Crystal, System, Functional, Remark, Result
Al(N(CH3)2)(EtCp) adsorbed on Al/Ir-terminated IrAl(110), -, rev-vdW-DF2, this method missed its lab check, "ΔE_form (ref. Al(s), CH4(g), NH3(g), H2(g)) 5.35 eV"
F interstitial defect in a low-density amorphous InGaZnO4 network (5.24 g cm⁻³), "fluoride site at q = -1, bond lengths F–Ga 1.96 Å, F–In 2.38 and 2.54 Å, Fermi level at the CBM, relative to ½F2", HSE06 hybrid DFT, a learned potential made the glass; not checked against measurements; one site in one model, energy of formation for charge state -1 -3.19 eV
adsorbed Co(CO)(NO) on Co/Si-terminated CoSi2(110), -, rev-vdW-DF2, this method missed its lab check, "reaction energy of formation from solid cobalt and the gases CH4, H2O, NH3 and H2 3.04 eV"
N(CH3)2 adsorbed on Si-terminated NbSi2(10-12), -, rev-vdW-DF2, this method missed its lab check, E_f [CH4(g)/NH3(g)/H2(g) reference] 0.54 eV
CCHO adsorbed on Ru(10-15), -, rev-vdW-DF2, this method missed its lab check, E_f [CH4(g)/H2O(g)/H2(g) reference] 1.35 eV
Al(ads) on W(110), -, r2SCAN+rVV10//rev-vdW-DF2, the same calculation in rev-vdW-DF2 missed its lab check, E_f vs. bulk Al -0.64 eV
adsorbed Ti(C6H6) on N/Ti-terminated TiN(100), -, optB88-vdW//rev-vdW-DF2, the same calculation in rev-vdW-DF2 missed its lab check, formation energy referenced to solid Ti and gas-phase CH4 and H2 5.98 eV
F_i in amorphous In2O3, "at a site where it rests at charge -1 as a fluoride ion, with F bonded to In at 2.23 Å, In at 2.40 Å, In at 2.41 Å, In at 2.58 Å, Fermi level at the conduction band minimum, against ½F2", HISS, a learned potential made the glass; not checked against measurements; one site in one model, energy of formation for charge state -1 -4.16 eV